Within r2SCAN meta-GGA, Ga₂Al₂BN₅ (R3m, no. 160) is found to have a heat of formation of -0.9 eV per atom.
Si₇C (P-4m2, no. 115) (-2.4% equibiaxial strain in (110), other strain components zero) was studied in r2SCAN meta-GGA, where its avg. NN distance rNN equals 2.181 Å, its d_min(Si–first shell) equals 2.037 Å and its longest Si–neighbour distance in the first coordination sphere equals 2.274 Å.
PdPtSi2 (Pmc21) was studied in r2SCAN+rVV10, where its heat of formation equals -0.6 eV per atom.
Within DFT (PBEsol), EuOH (R-3m, no. 166) is found to have a highest spin magnetic moment among all atomic sites of 6.088 μ_B.
Within r2SCAN+D3(BJ), ordered Al₀.₅In₀.₅SiS₃ (Cm, no. 8) is found to have an average electron effective mass of 0.43 m_e.
NbHfCN (R3m, no. 160) was studied in PET-OMat-S (machine-learned potential), where its lowest optical phonon frequency at Γ (imaginary shown as negative) equals 126.7 1/cm.
In4P2AsSb (P3m1) (-2% biaxial strain in the (0001) plane) was studied in r2SCAN meta-GGA, where its lowest optical phonon frequency at Γ (imaginary shown as negative) equals 30.55 1/cm.
Within PET-OMAD-S (machine-learned potential), Hf₂In (P6₃/mmc, no. 194) is found to have a heat of formation of -0.2 eV per atom.
Within r2SCAN+D3(BJ), bismuth selenide chloride (Cmc2₁, no. 36) is found to have a V/N of 30 Å³/atom.
Within DFT (PBEsol), V₆ZnAu (Pm-3, no. 200) is found to have an elastic tensor component C44 of 57.06 GPa, a highest spin magnetic moment among all atomic sites of 0.221 μ_B, an isotropic Poisson ratio (VRH) of 0.333, a vL (polycrystal) of 5.812 km/s, an isotropic aggregate VS of 2.910 km/s and an elastic Debye temperature θD of 408.3 K.
GaAsO4 (Cmmm) was studied in r2SCAN meta-GGA, where its bulk elastic modulus equals 221 GPa.
K₃InBr₄ (I4/mmm, no. 139) (+1.2% (001) biaxial strain) was studied in r2SCAN meta-GGA (remark: without LO-TO splitting), where its highest-frequency Γ mode without LO–TO splitting equals 125 1/cm.
Within r2SCAN meta-GGA, BaLaZn₂Ge₂ (P-3m1, no. 164) is found to have a ρ(300 K) of 113 μΩ·cm.
ordered Sc₀.₇₅Al₀.₂₅N (I4/mmm, no. 139) was studied in DFT (PBEsol) (remark: without LO-TO splitting), where its highest-frequency Γ mode without LO–TO splitting equals 596 1/cm.
Within HSE06 hybrid DFT, potassium bisulfide (P2₁/m, no. 11) (-1.2% (001) biaxial strain) is found to have a computed VBM–CBM gap of 4.4 eV.
Within HSE06 hybrid DFT, MgIrAgAl (F-43m, no. 216) is found to have a lowest optical phonon frequency at Γ (imaginary shown as negative) of 110.5 1/cm.